{"compound": "NiTe", "system": "sheet, +2.4% biaxial strain in its plane", "method": "LDA", "density of states within about 0.2 eV of the Fermi level [states/eV per atom]": 0.920}
{"compound": "TiPtSi2", "space_group": "Pmn21", "system": "-3% biaxial strain in the (100) plane", "method": "r2SCAN", "density of states within about 0.2 eV of the Fermi level [states/eV per atom]": 0.439}
{"compound": "Nb₂TiHfN₄", "space_group": "P2/m", "method": "PBEsol", "density of states within about 0.2 eV of the Fermi level [states/eV per atom]": 0.391}
{"compound": "SnSi₃CGe₃", "space_group": "Pmm2", "system": "-1.2% biaxial strain in the (001) plane", "method": "PBEsol", "density of states within about 0.2 eV of the Fermi level [states/eV per atom]": 0.198, "energy relative to the unstrained cell [meV/atom]": 2.654, "mean in-plane stress, positive in tension [GPa]": -1.780}